Calculated properties

Compound & Symmetry & Case & Theory & Remark & Result & experiment \\
\hline
Pt₅Te₄ & P2₁/c & - & PET-OMAD-S (machine-learned potential) & - & shear modulus (VRH average) 34.86 GPa; VRH Young's modulus 95.80 GPa; Poisson's ratio (Hill) 0.374; speed of sound (longitudinal, polycrystalline) 3.687 km/s; shear sound speed (polycrystalline) 1.653 km/s; ΘD (elastic) 199.7 K & - \\
Ga₂NP & P6̄m2 & - & rev-vdW-DF2 & - & volume 18.0 Å3/atom & - \\
wurtzite SiC & - & wurtzite input cell & GFN1-xTB (tight binding) & - & calculated E_gap 2.68 eV & band gap 3.3 eV (2H, 298 K, indirect, approximate) \\
rock-salt ZrN & Fm-3m & +1% uniaxial strain along [111] & rSCAN & - & DOS within ~0.2 eV of EF 0.315 states/eV per atom; average electron speed at the Fermi level 10.62 10⁵ m/s & - \\
NaLiTa₂O₆ & R3 & -1.5% [11̄00] uniaxial strain & MACE-MPA-0 (machine-learned potential) & - & volume 11.6 Å3/atom & - \\
cubic perovskite LaAlO₃ & - & -1.5% [111] uniaxial strain & DFT-LDA & without LO-TO splitting & ω_max(Γ) 718 cm⁻¹ & - \\
La₃NbO₇ & Cmcm & -3% [100] uniaxial strain & vdW-DF & - & calculated min. direct gap 2.983 eV & - \\
ZrMoN₂ & P3̄m1 & (112̄0) biaxial strain, ε∥ = +3%, ε⊥ = 0 & PET-OMat-S (machine-learned potential) & - & E_strain 38.95 meV/atom; mean in-plane stress σ∥ (positive = tensile) 17.61 GPa & - \\
TiOSe & F4̄3m & - & GGA-PBE & - & formation energy from the elements -1.05 eV per atom & - \\
Nb₃Ni₃C & Fd3̄m & - & GGA-PBE & - & volume 13.2 Å3/atom & - \\
Mg₂ZnO₃ & I4/mmm & - & DFT-LDA & - & volume 9.2 Å3/atom & - \\
CoCu & R3̄m & - & GGA-PBEsol & - & DOS within ~0.2 eV of EF 0.995 states/eV per atom; average electron speed at the Fermi level 3.395 10⁵ m/s; spin polarization P close to the Fermi level -65.56 %; largest local magnetic moment (spin contribution) 1.566 μ_B & - \\
Ta₃Ge₄Si₂ & C222 & +2% [001] uniaxial strain & GGA-PBEsol & doubtful & E_strain 7.521 meV/atom & - \\
GeSiO₄ & Cc & -1% (100) biaxial strain & PET-MAD-S 1.6 (machine-learned potential) & - & volume 14.5 Å3/atom & - \\
SnSi₇Ge₈ & Pm & - & HSE06@PBE & doubtful: the step to a band edge, which was taken from another method's bands, may not hold here & calculated min. direct gap 0.849 eV & - \\
high quartz (SiO₂) & - & [0001], [112̄0] shear strain component = +1.2% & CHGNet 0.3.0 (machine-learned potential) & - & E_strain 0.157 meV/atom; shear stress 0.203 GPa & - \\
wurtzite BeS & - & - & MACE-MPA-0+D3(BJ) (machine-learned potential) & - & volume 14.3 Å3/atom & - \\
TaSe₂ & - & free-standing 2D crystal & GGA-PBE & - & lowest zone-centre optic mode frequency (negative when imaginary) 131.9 cm⁻¹ & - \\
LaOs₃Si₂ & P6/mmm & +2% [112̄0] uniaxial strain & PW91 & doubtful & DOS within ~0.2 eV of EF 0.883 states/eV per atom & - \\
TlInNP & R3m & under an applied pressure of 3 GPa & r²SCAN+D3(BJ) & - & total DOS at the Fermi energy 0.165 states/eV per atom & - \\
SnPtS₂Se₂ & Pm & - & r²SCAN+rVV10 & doubtful: it includes the strain energy of another functional's geometry & formation energy from the elements -0.48 eV per atom & - \\
CrOBr & - & free-standing 2D crystal, biaxial in-plane strain ε = +1.5% & GGA-PBEsol & - & magnetic moment 1.00 μB/atom & - \\
AgBiO2 & P4mm & at 1.5 GPa & PBE+D3(BJ) & - & volume 14.8 Å3/atom & - \\
InAlN₂ & P3m1 & at the lattice parameters of GaAlN₂ & GGA-PBEsol & - & calculated min. direct gap 0.808 eV & Al0.5In0.5N (alloy, wurtzite, P63mc): optical gap 2.56 eV (film, sputtered on sapphire, degenerate n-type 10^20-10^21 cm-3, Burstein-Moss shifted) \\
Fe₃CoNi₈ & Pmmm & -2.25% (100) biaxial strain & GGA-PBEsol & - & DOS within ~0.4 eV of EF 0.843 states/eV per atom; spin polarization P close to the Fermi level -53.54 %; largest local magnetic moment (spin contribution) 2.780 μ_B; E_strain 10.99 meV/atom; mean in-plane stress σ∥ (positive = tensile) -7.699 GPa & - \\
HfMoN₂ & P3m1 & - & PET-OMat-S (machine-learned potential) & - & K0 272 GPa & - \\
In₄P₃As & Amm2 & +1% [001] uniaxial strain & MACE-MPA-0 (machine-learned potential) & - & E_strain 0.375 meV/atom; σ_uniaxial (tensile > 0) 0.447 GPa & - \\
MgZn2O3 & P3m1 & P3m1 order with 17% unlike pairs & GGA-PBEsol & - & energy relative to the P3m1 ordering with 33% unlike pairs 2.555 meV/atom & - \\
Ru₄Pt₂NiAl₇ & P4mm & under an applied pressure of 6 GPa & GGA-PBEsol & - & calculated E_gap 0.00 eV & - \\
LaYScAlO₆ & R3 & +2.4% (101̄0) biaxial strain & PET-MAD-S 1.6 (machine-learned potential) & - & E_strain 11.86 meV/atom; mean in-plane stress σ∥ (positive = tensile) 6.407 GPa & - \\
SnSi5 & I-4m2 & -2.4% uniaxial strain along [100] & GGA-PBEsol & - & unit cell dimension c 17.06 Å; theoretical density 3.284 g/cm^3; mean NN distance 2.389 Å; shortest center-to-vertex distance in the Sn coordination polyhedron 2.532 Å; maximum first-shell bond length around tin 2.542 Å; mean strain normal to the load axis 0.535 % & - \\
TiCrAlC & P6̄m2 & P3m1-ordered, unlike-pair fraction 0% & DFT-LDA & doubtful: it includes the strain energy of another functional's geometry & ΔE vs. P63mc order 35.84 meV/atom & - \\